DFT results

optB86b-vdW run on PdPtScY (F-43m, cubic) finished: formation energy from the elements = -1.05 eV atom⁻¹
mBEEF run on NbAs (niobium monoarsenide) (P-6m2, hexagonal) finished: electronic density of states near the Fermi level (within about 0.2 eV) = 0.193 states/eV per atom, ⟨vF⟩ = 3.530 10⁵ m/s, direction-averaged ωp = 2.053 eV, in-plane Drude plasma frequency = 1.719 eV, c-axis Drude plasma frequency = 2.595 eV, direction-averaged resistivity scaling figure of merit (ρ0λ) = 50.29 10⁻¹⁶ Ω m²
DFT (PBEsol) run on Al2Bi3In (Imm2, orthorhombic) finished: mean atomic volume = 33.8 Å3/atom
rVV10 run on TlSrFCl2 (P21/m) finished: mean atomic volume = 27.8 Å3/atom